First-principles data

Calculations on AgAlLa4 [P2_1/m, #11] with r2SCAN yield a principal EFG component Vzz at the Ag site of 12.4 ×10²¹ V/m², an EFG asymmetry parameter η at the Ag site of 0.63, a principal EFG component Vzz at the Al site of 0.54 ×10²¹ V/m², an EFG asymmetry parameter η at the Al site of 0.83, an abs(CQ) for Al of 1.92 MHz and a highest nuclear quadrupole resonance frequency of aluminum of 0.523 MHz.